Calculated properties

| compound | space group | system | theory | remark | surface energy γ [J m⁻²] |
|---|---|---|---|---|---|
| Mg5Y | R32 | (10-10) surface, 4.8 Å film | MEAM (force field) | - | 0.83 |
| Sr₂Ag₂Ge | No. 15 | (100) surface, 9.8 Å film | hybrid DFT (HSE06) | doubtful: it includes the strain energy of another functional's geometry | 0.67 |
| FeNi₂ | No. 139 | (110) surface, 7.0 Å film | PET-OMat-S (machine-learned potential) | - | 2.45 |
| Nb5Ru | P4/mmm | (110) surface, 4.5 Å film | PET-OMat-S (machine-learned potential) | - | 2.17 |
| Fe2PtNi | I4/mmm | (100) surface, 5.5 Å film | EAM (force field) | - | 2.29 |
| Pd₂AsTe | No. 14 | (010) surface, 9.7 Å film | hybrid DFT (HSE06) | doubtful: it includes the strain energy of another functional's geometry | 0.71 |
| K₂AgAuS₂ | No. 12 | (100) surface, 12.1 Å film | DFT (r2SCAN) | - | 0.31 |
| ZrNi₃Ge₂ | No. 194 | (101̄0) surface, 10.3 Å film | MS-PBEl | doubtful: it includes the strain energy of another functional's geometry | 2.00 |
| double perovskite Sr₂CeIrO₆ | - | (010) surface, 11.7 Å film | hybrid DFT (HSE06) | doubtful: it includes the strain energy of another functional's geometry | 1.12 |
| Zn₃S₂Te | No. 44 | (010) surface, 11.9 Å film | DFT (r2SCAN) | - | 0.54 |
| Ti₂TaMo₆ | No. 12 | (100) surface, 7.7 Å film | EAM (force field) | - | 2.17 |
| HfCoGe | No. 62 | (100) surface, 9.6 Å film | DFT (r2SCAN) | - | 2.29 |